DFT (r2SCAN) run on Al/Ni-terminated Cmmm Ni5Al3(001) with a flat, clean surface, cut with its top layer 1.86 Å above the next (Al/Ni) layer, termination variant 1, primitive surface cell, with the a axis shorter than b (remark: not checked against measurements) finished: proportion of electrons scattered into another band on reflection = 0.15
DFT (r2SCAN) run on Co-terminated fluorite CoSi2(210) with a flat, clean surface, smallest surface unit cell (remark: not checked against measurements) finished: proportion of electrons scattered into another band on reflection = 0.40